Task: estimate the vdW-DF-cx result for Rh₂Si (Pnma).
Answer: formation enthalpy -0.73 eV per atom

Task: estimate the revPBE result for LaIn3 (Pm-3m).
Answer: formation enthalpy -0.47 eV per atom
As measured, it has a formation enthalpy of -49.94 kcal/mol (AuCu3 type, 298 K, DTA).